First-principles data

r²SCAN+rVV10 gives GeSb2TeY4 [P2/m] a lightness in the CIE L*a*b* color space of 68, a colour parameter a* of 0.00, a color parameter b* of 5 and a CIE 1976 a,b chroma of 5.